First-principles data

Formula, Space group, Case, Method, Remark, Result
Dy2O3, Ia-3, interstitial Cl, r2SCAN with HSE06 band edges, a lower state may be missing; the guest may have taken a host atom's site; a charge may not be stable; such peaks were too low in GaN, "free-to-bound emission peak (radiative electron capture, initial q = 0) 2.53 eV"
Br_Ir in Ir(100) (site depth 3.8 Å), -, -, RPBE on rescaled rev-vdW-DF2 geometries, "the same calculation in rev-vdW-DF2 missed its lab check on pure metals; the real surface reconstructs, unlike this one", "substitutional formation energy E_f (μ_Br from gaseous HBr minus 1/2 H2, μ_Ir from bulk solid Ir) 5.34 eV"